Simulation summary

r2SCAN run on O-back-bonded Si dangling bond (two Si neighbours plus one O) near SiO2 on Si(001), model 3, 0.7 Å into the Si from interface 2, total charge +1, reaction: Si-H + H in a bond of the channel → bare Si + H2 (remark: one path at one site in one model; the H2 is bound to the site; only H's modes are counted; the same calculation in HSE06 missed its lab check) finished: change in forward barrier height due to zero-point energy, for hydrogen = -0.138 eV, forward-barrier shift from zero-point motion with deuterium = -0.098 eV, ZPE(transition state) − ZPE(final state) for hydrogen = -0.128 eV, zero-point vibrational energy correction to the reverse activation barrier, deuterium isotope = -0.090 eV, ZPE(final state) − ZPE(initial state), H isotope = -0.011 eV, zero-point energy correction to the reaction energy, with deuterium = -0.008 eV
r2SCAN run on an O vacancy near the interface of amorphous ZrO2 on amorphous Al2O3, 5.2 Å into the amorphous Al2O3 from interface 1, total charge +2, reaction: H in the O vacancy + H on a nearby anion → the vacancy + H2 (remark: one path at one site in one model; the end was held apart, and is no minimum; the end differs between HSE06 and r2SCAN; only H's modes are counted, with one too many at the saddle; not checked against measurements) finished: change in forward barrier height due to zero-point energy, for hydrogen = -0.109 eV, forward-barrier shift from zero-point motion with deuterium = -0.077 eV, ZPE(transition state) − ZPE(final state) for hydrogen = -0.036 eV, zero-point vibrational energy correction to the reverse activation barrier, deuterium isotope = -0.026 eV, ZPE(final state) − ZPE(initial state), H isotope = -0.072 eV, zero-point energy correction to the reaction energy, with deuterium = -0.051 eV